Calculated properties

When LaLuSe3 [Cmcm] (start: r²SCAN) is calculated with GW (G₀W₀@r2SCAN), the calculated E_gap is 1.61 eV.

When Mn2TiGe [Fm-3m] is calculated with r2SCAN, the bulk modulus B_0 is 95 GPa.

When Ba6AgS5 [P-3m1] is calculated with r2SCAN+rVV10, the heat of formation is -2.03 eV per atom.

We ran r2SCAN on NaCa4B3N6 [R-3m] and found that its net spin moment is 0.00 μ_B/atom.

When the (3 1 -1) surface of Ta2FeOsAl2 [C2/m] is calculated with r2SCAN, the specific surface energy is 2.58 J m-2.

When the (0 0 1) surface of Mg2Cr8Ir4Pd9Ag [P4/mmm] is calculated with r2SCAN (remark: on the Mg2PdAg side of (001)), the energy barrier for dissociating gaseous CO2 on the surface (r²SCAN) is 0.00 eV.

When Ba2IrAu2 [Cmcm] is calculated with r2SCAN, the calculated E_gap is 0.00 eV.

We ran r2SCAN+rVV10 on Al5As3S3 [P3m1] and found that its net spin moment is 0.00 μ_B/atom.

When the (0 0 1) surface of Cu55Au4Si7 [P-1] is calculated with r2SCAN, the work function Φ is 4.86 eV.

We ran r2SCAN on Rb4BaCaH8 [Pmna] and found that its density ρ is 2.59 g cm⁻³, its decomposition energy (negative if stable) is 58 meV atom⁻¹ and its E_coh is 2.21 eV per atom.

When Ti3Ge7WTcF32 [Cm] is calculated with r2SCAN+U+rVV10, the average volume per atom is 14.5 Å3/atom.

When Li2V7S8 [P-3m1] is calculated with r2SCAN, the density ρ is 3.92 g cm⁻³, the decomposition energy (negative if stable) is 40 meV atom⁻¹ and the E_coh is 4.81 eV per atom.